First-principles data

Formula	Symmetry	Case	Method	Remark	Result
single sodium adatom on suspended monolayer HfSe₂ (1T polytype) without defects	-	-	r2SCAN+rVV10	this method missed its lab check	E_bind at the most favourable binding site, free-atom reference, positive when bound 2.27 eV; energy relative to bulk Na at its deepest site -1.14 eV
single Pd atom on freestanding 1H-phase WSe₂ monolayer with two Se vacancies on opposite faces at nearest sites	-	-	rev-vdW-DF2 on r2SCAN+rVV10 geometries	the same calculation in r2SCAN+rVV10 missed its lab check	E_bind at the most favourable binding site, free-atom reference, positive when bound 3.95 eV; energy at the top of the pass-through barrier, relative to the atom far from the sheet -1.02 eV; ΔE_min (ref. adatom on pristine sheet) -1.99 eV; ETS for penetration vs. adatom on the pristine sheet 0.93 eV
single Cs atom on freestanding 1H-phase WS₂ monolayer with two S vacancies on opposite faces at nearest sites	-	-	rev-vdW-DF2 on r2SCAN+rVV10 geometries	the same calculation in r2SCAN+rVV10 missed its lab check	E_bind at the most favourable binding site, free-atom reference, positive when bound 2.58 eV; energy at the top of the pass-through barrier, relative to the atom far from the sheet 7.83 eV; ΔE_min (ref. adatom on pristine sheet) -1.20 eV; ETS for penetration vs. adatom on the pristine sheet 9.22 eV
Al	Fm-3m, cubic	pair of fluorine atoms substituting for aluminum in off-center positions, 108-site supercell, 2.28 Å apart, on lattice sites 4.88 Å apart, sharing 2 host neighbours, each F beside 3 Al	RPBE on rescaled r2SCAN geometries	the same calculation in r2SCAN missed its lab check on indium's pairs in Cu and Ag; takes r2SCAN's k-mesh correction, which is too large for this functional; may include binding to the vacancy beside F; the interaction reaches far, so further shells and periodic images may matter	binding energy Eb (positive values indicate an attractive interaction) 0.343 eV
Cu	Fm-3m	Mg-F pair (Mg on Cu's site and F on Cu's site), 108-site supercell, 1.90 Å apart, on lattice sites 2.53 Å apart, sharing 4 host neighbours	RPBE on rescaled r2SCAN geometries	the same calculation in r2SCAN missed its lab check on indium's pairs in Cu and Ag	binding energy Eb (positive values indicate an attractive interaction) 0.714 eV
one Na atom on free-standing monolayer 1H-MoS2 with two S vacancies, one in each face and as close as they can be	-	-	RPBE on r2SCAN+rVV10 geometries	the same calculation in r2SCAN+rVV10 missed its lab check	E_bind at the most favourable binding site, free-atom reference, positive when bound 1.89 eV; energy at the top of the pass-through barrier, relative to the atom far from the sheet 4.63 eV; ΔE_min (ref. adatom on pristine sheet) -1.02 eV; ETS for penetration vs. adatom on the pristine sheet 5.50 eV
one Ti atom adsorbed on 2% biaxially tensile-strained free-standing pristine monolayer 1H-MoS₂	-	-	rev-vdW-DF2 on r2SCAN+rVV10 geometries	the same calculation in r2SCAN+rVV10 missed its lab check	E_bind at the most favourable binding site, free-atom reference, positive when bound 2.74 eV; energy at the top of the pass-through barrier, relative to the atom far from the sheet -1.82 eV
one Se atom on unsupported defective graphene (single C vacancy)	-	-	RPBE-D3(0) on r2SCAN+rVV10 geometries	barely checked against measurements	BE at the most stable site (vs. gas-phase atom, positive if bound) 5.32 eV
one Ir atom on free-standing monolayer h-BN with a single B vacancy whose 3 rim atoms are replaced by O	-	-	RPBE on r2SCAN+rVV10 geometries	the same calculation in r2SCAN+rVV10 missed its lab check	E_bind at the most favourable binding site, free-atom reference, positive when bound 0.96 eV; energy at the top of the pass-through barrier, relative to the atom far from the sheet 0.60 eV; ΔE_min (ref. adatom on pristine sheet) -0.72 eV; ETS for penetration vs. adatom on the pristine sheet 0.83 eV
single Nb atom adsorbed on unsupported monolayer h-BN with an O-substituted B vacancy (3 rim sites occupied by O)	-	-	rev-vdW-DF2 on r2SCAN+rVV10 geometries	the same calculation in r2SCAN+rVV10 missed its lab check	E_bind at the most favourable binding site, free-atom reference, positive when bound 1.84 eV; energy at the top of the pass-through barrier, relative to the atom far from the sheet -0.15 eV; ΔE_min (ref. adatom on pristine sheet) -0.81 eV; ETS for penetration vs. adatom on the pristine sheet 0.89 eV
one antimony atom on an unsupported 1H-phase MoTe₂ monolayer with one tellurium vacancy on the upper side	-	-	HSE06+rVV10 on r2SCAN+rVV10 geometries	the same calculation in r2SCAN+rVV10 missed its lab check	E_bind at the most favourable binding site, free-atom reference, positive when bound 4.58 eV; energy at the top of the pass-through barrier, relative to the atom far from the sheet 0.98 eV; ΔE_min (ref. adatom on pristine sheet) -4.09 eV; ETS for penetration vs. adatom on the pristine sheet 1.47 eV
one Bi atom on free-standing monolayer 1H-WS2 with two neighbouring S vacancies in the upper face	-	-	HSE06+rVV10 on r2SCAN+rVV10 geometries	the same calculation in r2SCAN+rVV10 missed its lab check	E_bind at the most favourable binding site, free-atom reference, positive when bound 3.26 eV; energy at the top of the pass-through barrier, relative to the atom far from the sheet 4.59 eV; ΔE_min (ref. adatom on pristine sheet) -2.94 eV; ETS for penetration vs. adatom on the pristine sheet 4.91 eV
single Bi atom on unsupported monolayer hexagonal BN with a six-atom ring hole passivated by 6 H, one per rim atom	-	-	HSE06+rVV10 on r2SCAN+rVV10 geometries	the same calculation in r2SCAN+rVV10 missed its lab check	E_bind at the most favourable binding site, free-atom reference, positive when bound 0.22 eV; energy at the top of the pass-through barrier, relative to the atom far from the sheet 1.83 eV; ΔE_min (ref. adatom on pristine sheet) -0.03 eV; ETS for penetration vs. adatom on the pristine sheet 2.01 eV
one Mn atom on suspended single-layer 1H-MoTe₂ containing one Mo vacancy	-	-	rev-vdW-DF2 on r2SCAN+rVV10 geometries	the same calculation in r2SCAN+rVV10 missed its lab check	E_bind at the most favourable binding site, free-atom reference, positive when bound 6.71 eV; energy at the top of the pass-through barrier, relative to the atom far from the sheet -1.38 eV; ΔE_min (ref. adatom on pristine sheet) -6.14 eV; ETS for penetration vs. adatom on the pristine sheet -0.81 eV
lone Cs atom on free-standing graphene with a triangular tetravacancy (central C and its three neighbours missing) singly H-terminated at its 6 rim sites	-	-	rev-vdW-DF2 on r2SCAN+rVV10 geometries	the same calculation in r2SCAN+rVV10 missed its lab check	E_bind at the most favourable binding site, free-atom reference, positive when bound 2.13 eV; energy at the top of the pass-through barrier, relative to the atom far from the sheet 0.86 eV; ΔE_min (ref. adatom on pristine sheet) -0.60 eV; ETS for penetration vs. adatom on the pristine sheet 2.39 eV
one Mn atom on free-standing monolayer 1H-WSe2 with two neighbouring empty Se columns	-	-	r2SCAN+rVV10	this method missed its lab check	E_bind at the most favourable binding site, free-atom reference, positive when bound 3.24 eV; energy at the top of the pass-through barrier, relative to the atom far from the sheet -1.87 eV; energy relative to bulk Mn at its deepest site 0.21 eV; transition-state energy for passing through the sheet, relative to bulk Mn 1.59 eV; ΔE_min (ref. adatom on pristine sheet) -2.73 eV; ETS for penetration vs. adatom on the pristine sheet -1.36 eV
one Mo atom on free-standing graphene with a divacancy whose 4 rim atoms each carry one H	-	-	RPBE on r2SCAN+rVV10 geometries	the same calculation in r2SCAN+rVV10 missed its lab check; a lower state that displaces an atom of the sheet isn't counted	E_bind at the most favourable binding site, free-atom reference, positive when bound 1.39 eV; ΔE_min (ref. adatom on pristine sheet) -1.56 eV
one Ca atom on suspended single-layer 1H-WSe₂ containing one W vacancy	-	-	rev-vdW-DF2 on r2SCAN+rVV10 geometries	the same calculation in r2SCAN+rVV10 missed its lab check	E_bind at the most favourable binding site, free-atom reference, positive when bound 5.48 eV; energy at the top of the pass-through barrier, relative to the atom far from the sheet -3.04 eV; ΔE_min (ref. adatom on pristine sheet) -4.83 eV; ETS for penetration vs. adatom on the pristine sheet -2.40 eV
individual W atom on free-standing graphene with a pore-6 defect (six atoms of one ring removed), its 6 edge atoms each decorated with a single F	-	-	rev-vdW-DF2 on r2SCAN+rVV10 geometries	the same calculation in r2SCAN+rVV10 missed its lab check; a lower state that displaces an atom of the sheet isn't counted	E_bind at the most favourable binding site, free-atom reference, positive when bound 2.33 eV; ΔE_min (ref. adatom on pristine sheet) -1.66 eV
lone copper atom on a free-standing one-layer 1H-WSe₂ membrane with a small pore of two neighbouring missing Se columns	-	-	rev-vdW-DF2 on r2SCAN+rVV10 geometries	the same calculation in r2SCAN+rVV10 missed its lab check	E_bind at the most favourable binding site, free-atom reference, positive when bound 2.96 eV; energy at the top of the pass-through barrier, relative to the atom far from the sheet -1.60 eV; ΔE_min (ref. adatom on pristine sheet) -1.97 eV; ETS for penetration vs. adatom on the pristine sheet -0.61 eV
one Ta atom on free-standing pristine monolayer 1H-NbS2	-	-	RPBE on rev-vdW-DF2 geometries	the same calculation in r2SCAN+rVV10 missed its lab check	E_bind at the most favourable binding site, free-atom reference, positive when bound 6.98 eV; energy at the top of the pass-through barrier, relative to the atom far from the sheet -4.98 eV
Ir	Fm-3m, cubic	substitutional-interstitial Ti-N pair (Ti on the Ir site), pair at 1.87 Å in a cell of 108 lattice sites, no bridging host atoms, 3 Ir in the first shell of N	RPBE on rescaled r2SCAN geometries	not checked against measurements	binding energy Eb (positive values indicate an attractive interaction) 0.317 eV
one Zn atom on free-standing monolayer h-BN with a six-atom hole (one ring)	-	-	rev-vdW-DF2 on r2SCAN+rVV10 geometries	the same calculation in r2SCAN+rVV10 missed its lab check	E_bind at the most favourable binding site, free-atom reference, positive when bound 2.08 eV; ΔE_min (ref. adatom on pristine sheet) -1.96 eV
one W atom adsorbed on 2% biaxially tensile-strained free-standing pristine monolayer 1H-MoS₂	-	-	rev-vdW-DF2 on r2SCAN+rVV10 geometries	the same calculation in r2SCAN+rVV10 missed its lab check; a lower state that displaces an atom of the sheet isn't counted	E_bind at the most favourable binding site, free-atom reference, positive when bound 4.64 eV